First-principles data

Experimentally, HfSiO4 (amorphous) has a band gap of 6.0 eV. HfSiO4 (F-43m) was studied in HSE06@PBE, where its theoretical band gap Eg equals 6.41 eV.

W4S5Te3 (Cm) was studied in PBE0+D3(BJ)-ATM, where its theoretical band gap Eg equals 1.76 eV.

Within AM05, HfTiO4 (Pmc21) (+0.75% equibiaxial strain in (100)) is found to have an average electron effective mass of 1.51 m_e.

Within WC, rock-salt PbSe (Fm-3m) (-2% axial strain in the [111] direction) is found to have an elastic strain energy of 1.508 meV per atom and a σ (uniaxial, tension positive) of -0.813 GPa.

AuPb2Sn2 (Ccc2) (+2% biaxial strain in the (001) plane, other dimensions held) was studied in rev-vdW-DF2, where its density of states within about 0.2 eV of the Fermi energy equals 0.563 states/eV per atom, its elastic strain energy equals 6.356 meV per atom and its mean in-plane normal stress in the tension-positive convention equals 1.622 GPa.

Cs5RbI6 (P2/m) was studied in AM05, where its theoretical min. direct gap equals 3.693 eV.

Within WC, BaCoOSe (Cmcm) is found to have a density of states within about 0.2 eV of the Fermi energy of 0.561 states/eV per atom, a near-EF spin polarization of -70.89 % and a largest on-site spin moment of 2.117 Bohr magnetons.

Within PBEsol, SnGeSi4N8 (Pm) (+1.5% axial strain in the [001] direction) is found to have an elastic strain energy of 1.465 meV per atom and a σ (uniaxial, tension positive) of 2.946 GPa.

As measured, Fe (Im-3m) has a longitudinal speed of sound of 5950 m/s (polycrystal, electrolytic) and a transverse speed of sound of 3.23 km/s (293 K, isotropic solid). As measured, Fe (α, Im-3m) has a Debye temperature of 467 K (bulk). As measured, Fe (α, bcc, Im-3m) has a Poisson's ratio of 0.28. Fe (Fm-3m) was studied in r2SCAN (remark: doubtful), where its C44 equals 272.2 GPa, its Poisson's ratio (Hill) equals 0.252, its longitudinal sound speed in the polycrystalline material equals 7.779 km s⁻¹, its isotropic aggregate VS equals 4.479 km s⁻¹ and its Debye temperature from elastic wave velocities equals 688.9 K.

InAlAsSb (Pmm2) (under 2 GPa) was studied in vdW-DF-cx, where its theoretical band gap Eg equals 0.00 eV.

Within r2SCAN+D3(BJ), a two-dimensional structure of Bi2Sb2STe5 is found to have a theoretical min. direct gap of 1.151 eV.

WS3 (P6/mmm) was studied in PBE, where its density of states within about 0.4 eV of the Fermi energy equals 0.538 states/eV per atom.

Within rev-vdW-DF2, CuSnO2 (P4/nmm) is found to have a volumetric mass density of 6.050 g/cm3, a nearest-neighbor distance averaged over all atoms of 2.025 Å, a lattice parameter along the a axis of 3.825 Å, a unit-cell parameter c of 8.040 Å and an average of the 4 shortest interatomic distances from the Cu site of 1.953 Å.

Within PBEsol, Co5Pd (R32) (-1% axial strain in the [1-100] direction) is found to have a density of states within about 0.2 eV of the Fermi energy of 0.883 states/eV per atom, a near-EF spin polarization of -67.34 %, a largest on-site spin moment of 1.699 Bohr magnetons, an elastic strain energy of 0.956 meV per atom and a σ (uniaxial, tension positive) of -2.771 GPa.

Zr3Ti4N7 (C2/m) (+1.6% axial strain in the [001] direction) was studied in PBEsol, where its largest N–ligand distance in the first coordination shell equals 2.325 Å and its mean strain normal to the load axis equals -0.346 %.

W4S5Se3 (Pm) (ordered, space group Pm, 55% unlike pairs) was studied in PBE+D3(BJ), where its volumetric mass density equals 8.538 g/cm3, its nearest-neighbor distance averaged over all atoms equals 2.437 Å, its lattice parameter along the a axis equals 5.534 Å, its b-axis lattice constant equals 3.201 Å, its unit-cell parameter c equals 12.44 Å and its β (conventional cell) equals 90.49 deg.

Within optB88-vdW, Ti2NbMoC4 (R3m) is found to have a density of states within about 0.2 eV of the Fermi energy of 0.399 states/eV per atom.

Ti6Co3Al7 (Pmm2) (under 10 GPa) was studied in PBE, where its magnetization M equals 0.00 μB/atom.

Within PBEsol, NiSbS4 (P2/m) is found to have a heat of formation of -0.20 eV atom⁻¹.

SnGe3Se2S2 (Pm) was studied in rev-vdW-DF2, where its minimum first-shell coordination distance d_min of Se equals 2.601 Å and its largest Se–ligand distance in the first coordination shell equals 3.240 Å.

Within PBE, TaNbC2 (P-6) (under 10 GPa) is found to have an atomic volume of 11.8 Å^3/atom.

TiNbCo4 (F-43m) (+2.4% equibiaxial strain in (111)) was studied in LDA, where its density of states within about 0.2 eV of the Fermi energy equals 1.612 states/eV per atom and its largest on-site spin moment equals 0.001 Bohr magnetons.

Within MACE-MPA-0 (machine-learned potential), Ga2Al3P2As3 (R3m) is found to have an atomic volume of 22.4 Å^3/atom.

Within PBEsol, NbAgSi2 (P4/nmm) is found to have a volumetric mass density of 7.000 g/cm3, a nearest-neighbor distance averaged over all atoms of 2.623 Å, a lattice parameter along the a axis of 3.656 Å, a unit-cell parameter c of 9.120 Å and an average of the 8 shortest interatomic distances from the Nb site of 2.672 Å.